DFT results

When yellow-phase CsSnI3 (space group Pnma) is calculated with HSE06 hybrid DFT, the calculated band gap Eg is 2.72 eV.